Computed values

## CuSbSe2 [P3m1], (11-20) face
r2SCAN+rVV10 results
surface energy: 0.4 J m-2

## Fe4O5 [C2]
r2SCAN+U results
shear modulus G: 47 GPa
modulus of elasticity: 124 GPa

## Bi2AsS2 [C2/m]
r2SCAN+D4 results
calculated density: 7.14 g/cc
energy relative to competing phases: 15 meV per atom

## Cs(O2)2Cl [Cm]
r2SCAN results
max. atomic moment: 0.57 μB
magnetic polarization J: 0.00 T
lowest energy among non-FM spin configurations, referenced to FM: -2 meV per magnetic atom

## SrFeSi2O6 [P63/mcm]
r2SCAN+U results
cell volume per atom: 12 Å³/atom

## Zr3Co3GaSi2 [Pnma]
r2SCAN results
calculated density: 7.00 g/cc
energy relative to competing phases: 0 meV per atom
cohesive energy: 5.54 eV per atom
density of states at the Fermi level: 0.35 per eV per atom

## HfTi6Mn8Al [Pm-3m]
r2SCAN results
calculated band gap E_g: 0.0 eV

## Ba3YInSb4 [Pnma]
r2SCAN results
calculated band gap E_g: 0.5 eV